DFT results

Crystal & Symmetry & Method & Result \\
\hline
NiO$_{3}$Pt$_{3}$S$_{5}$Sr & Cm, no. 8 & PBEsol+DMFT & maximum long-time d-shell magnetic moment in the paramagnetic phase 1.712 μ_B; maximum short-time (τ = 0) d-shell moment 1.801 μ_B \\
BeCd$_{3}$SSe$_{3}$ & P3m1, no. 156 & DFT-PBEsol & calculated bandgap energy 0.75 eV \\